DFT results

PBEsol predicts that a (100) film of PdAuAg (about 9 Å thick (on the ordered crystal's own axes), with Mg for the outermost Ag) has a nearest-neighbor distance averaged over all atoms of 2.753 Å, a thickness t measured between outermost atomic centres of 7.171 Å and a substituent–host NN distance in the slab of 2.716 Å.
rVV10 gives a sheet of VNi2Te3 (P21/m) (1 layer) a formation energy per atom of -0.1 eV/atom.